First-principles data

1. ScHfIrCo in #216: MACE-MPA-0 (machine-learned potential) (remark: without LO-TO splitting) highest optical phonon frequency at Γ 232 cm^-1
2. PbCuO2 in Cmmm: HSE06 (remark: without LO-TO splitting) highest optical phonon frequency at Γ 503 cm^-1
3. MnInF₆ in #166: SevenNet-l3i5 (machine-learned potential) (remark: without LO-TO splitting) highest optical phonon frequency at Γ 511 cm^-1
4. Zr5FeZn4 in P4/mmm: PBEsol (remark: without LO-TO splitting) highest optical phonon frequency at Γ 228 cm^-1
5. ScRh₄Al₃ in #47: PET-OMat-S (machine-learned potential) (remark: without LO-TO splitting) highest optical phonon frequency at Γ 329 cm^-1
6. FeCo₃Ni₃ in #107: r2SCAN (remark: without LO-TO splitting) highest optical phonon frequency at Γ 304 cm^-1
7. ordered Zr₀.₂Ti₀.₈N in #139: SevenNet-0 (machine-learned potential) (remark: without LO-TO splitting) highest optical phonon frequency at Γ 573 cm^-1
8. La₄Tl₃ in #148: PET-MAD-S 1.6 (machine-learned potential) (remark: without LO-TO splitting) highest optical phonon frequency at Γ 107 cm^-1
9. TiMnPt2 in P4/mmm: PBEsol (remark: without LO-TO splitting) highest optical phonon frequency at Γ 246 cm^-1
10. NiAu₅Ga₂Bi₂ in #156: PET-OMat-S (machine-learned potential) (remark: doubtful: it relaxed to a cell whose proportions differ from the given one's by over 8%; without LO-TO splitting) highest optical phonon frequency at Γ 185 cm^-1
11. SrAgAs in #187: HSE06 (remark: without LO-TO splitting) highest optical phonon frequency at Γ 178 cm^-1
12. Sn₂Mg₃S₄Se in #160: SevenNet-0 (machine-learned potential) (remark: without LO-TO splitting) highest optical phonon frequency at Γ 334 cm^-1